Calculated properties

1. Ba2Ga6O11 [Pnnm], Cl on O's site, site 4g at 0.06 0.3 0, in the growth that favours it most: r2SCAN with HSE06 band edges (remark: further charges may be stable) ΔH_f (E_F = E_VBM + E_g/2) 1.12 eV
2. PtNiLa4 [P2_1/m]: r2SCAN ΔH_f -0.53 eV atom⁻¹
3. FeIr5 [Amm2]: r2SCAN with spin–orbit coupling orbital contribution to the Fe magnetic moment with spins oriented along the a axis 0.100 μ_B, Fe orbital moment for magnetization along the b axis 0.084 μ_B
4. PbBaF6 [R-3], lanthanum on the barium site, growth conditions giving the lowest defect formation energy: r2SCAN with HSE06 band edges defect formation energy of the +1 charge state for E_F at the valence band edge -2.41 eV, defect formation energy of the -1 charge state for E_F at the valence band edge 6.14 eV
5. Sr2YCu2NiO7 [Ima2]: r2SCAN Curie–Weiss temperature -207 K
6. Ba2BiTaO6 [C2/m], Ba on Bi's site, in the growth that favours it most: r2SCAN with HSE06 band edges (remark: The perfect crystal gains by a distortion that a defect or a carrier set off in another calculation, so it is probably unstable at 0 K, and these numbers are for the undistorted form) defect formation energy of the -1 charge state for E_F at the valence band edge 1.23 eV
7. RhBa3O5 [P4/mbm]: r2SCAN with spin–orbit coupling MAE per unit volume -0.30 MJ/m³, magnetic anisotropy ΔE -0.30 meV per magnetic atom
8. tetragonal BaSrTi2O6(110) [perovskite (100)] on a monoclinic InGa3N4(010) [wurtzite (11-20)] substrate: r2SCAN+rVV10 with HSE06 band edges valence band offset (film relative to the substrate) -0.93 eV, conduction band offset (film relative to the substrate) 0.19 eV
9. MgBiF6 [R-3]: r2SCAN shifted to the HSE06 gap theoretical absorption edge offset above E_g 0.25 eV, optical absorption edge at 10 μm⁻¹ (direct transitions only) 1.58 eV, direct-transition absorption coefficient α(589 nm) 0.00 per μm, ideal solar cell efficiency for a 0.5 μm thick absorber with direct absorption only 7.0 %
10. CdS [R3m]: r2SCAN+rVV10 one-dimensional r.m.s. amplitude of vibration of cadmium atoms at 0 K 0.047 angstrom, one-dimensional r.m.s. amplitude of vibration of sulfur atoms at 0 K 0.054 angstrom
11. V2Rb3Cl9 [P6_3/mmc]: r2SCAN with spin–orbit coupling MAE per unit volume -0.14 MJ/m³, magnetic anisotropy ΔE -0.16 meV per magnetic atom
12. MnLi2I4 [I-42m]: r2SCAN with spin–orbit coupling orbital magnetic moment of manganese with spins along c 0.034 μ_B, orbital magnetic moment of iodine with spins along c 0.004 μ_B, orbital contribution to the Mn magnetic moment with spins oriented along the a axis 0.027 μ_B, orbital contribution to the I magnetic moment with spins oriented along the a axis 0.004 μ_B
13. ScYBa2S5 [Cmc2_1], n-type conduction: r2SCAN with spin–orbit coupling Seebeck coefficient at 300 K and a carrier concentration of 1e+21 cm⁻³ -29 μV/K
14. Ta2PtSe7 [C2/m]: r2SCAN with spin–orbit coupling (remark: The undoped crystal's own electrons and holes change the coefficient by 10 μV/K or more up to 10²⁰ per cm³ at 300 K, up to 10²¹ at 600 K and up to 10²¹ at 900 K, and the second set's often at heavier doping and lower temperature too. Those values, of which some even have their sign reversed, hang on the overlap, and on giving electrons and holes the same relaxation time. r2SCAN can close a real gap) Seebeck coefficient S of the undoped material at 300 K along the principal axis of lowest conductivity 4 μV/K, Seebeck coefficient S of the undoped material at 600 K along the principal axis of lowest conductivity 14 μV/K
15. TaLiF6 [R-3], tantalum-on-lithium antisite defect: r2SCAN with HSE06 band edges E_CBM - E(0/1-) 0.53 eV
16. γ-CuI, geometry optimized at the r²SCAN+rVV10 level: G₀W₀@HSE06 theoretical minimum direct energy gap 3.39 eV [measured: band gap = 3.0 eV (approximate)]
17. RhMn2Se4 [Cm]: r2SCAN square root of the a-axis mean-square displacement of Se at 298 K 0.102 angstrom, root mean square displacement (RMSD) of Se along the crystallographic b axis at 298 K 0.093 angstrom, r.m.s. amplitude of thermal vibration of Se along the c-axis at T = 298 K 0.091 angstrom
18. Ba5Sb2O2 [P4/mmm]: HSE06 with spin–orbit coupling undoped conductivity σ divided by scattering time τ at 300 K 1.5e-06 ×10¹⁸ per Ω m s
19. KNaAuP [P21/m]: r2SCAN+rVV10 Au-site V_zz -54.8 ×10²¹ V/m², electric field gradient asymmetry η at the gold nucleus 0.39, Au quadrupolar coupling constant C_Q (absolute value) 724 MHz, maximum gold nuclear quadrupole resonance (NQR) frequency 371 MHz
20. Ni9Mg2La [R-3m]: r2SCAN with spin–orbit coupling MAE per unit volume -0.052 MJ/m³, magnetic anisotropy ΔE -0.0057 meV per magnetic atom
21. FeRuSi2 [P4/mmm]: r2SCAN (remark: The state that began with all its spins parallel lies 14 meV per spin above this order in r2SCAN, which is far less than in the model. So its spins don't follow the model, and none of these values can be relied on) Curie–Weiss temperature -115 K
22. IrFe2Ti [P4/mmm]: r2SCAN electric field gradient asymmetry η at the iron nucleus 0.14
23. TaPdF6 [I4/mmm]: r2SCAN theoretical energy band gap 0.89 eV
24. CuTiTe2 [P21/m]: r2SCAN with spin–orbit coupling orbital magnetic moment of titanium with spins along [4 0 −1] -0.023 μ_B